compound & case & method & remark & common logarithm of the net per-site reaction rate in s⁻¹ at 150 °C, competition from other reactions ignored & common logarithm of the net per-site reaction rate in s⁻¹ at 250 °C, competition from other reactions ignored & common logarithm of the net per-site reaction rate in s⁻¹ at 350 °C, competition from other reactions ignored \\
\hline
a-SiO2 with a surface OH coverage of 4.1 per nm² & reaction O-[C3H9Si]* + Cu(dmap)2 → O-Cu(dmap)* + [C3H9Si]dmap (Cu(dmap)2 = bis(1-dimethylamino-2-propoxo)copper) at a full inhibitor layer of (dimethylamino)trimethylsilane (bound by SiMe3(NMe2) + H* → SiC3H9* + C2H7N; 2.8 per nm²), 1.45 nm² cell, gas at 10 Pa & transition-state theory on HSE06-D3(BJ)//r2SCAN+rVV10 & not checked against measurements; an unconfirmed saddle; crowded by its periodic images; one patch of a glass that a learned potential made; the slab has a lower form; with estimated vibrations & -27.7 & -23.4 & -20.5 \\